First-principles data

Mn4Li3O7 (space group #146) by r2SCAN+U -> average volume per atom 9 Å³/atom
RuTi2Zr (space group #129) by DFT-PBEsol -> average volume per atom 17 Å³/atom
PaI3 (space group #194) by r2SCAN+rVV10 -> average volume per atom 49 Å³/atom
NiRbF4 (space group #123) by r2SCAN+U -> average volume per atom 15 Å³/atom